compound & system & functional & activation energy for O diffusion with 2% O vacancies from MD with a universal potential [eV] \\
\hline
scheelite hafnium germanate & element: O, temperature: 1200, vacancies: 2 & PET-MAD, by classical dynamics & 0.67 \\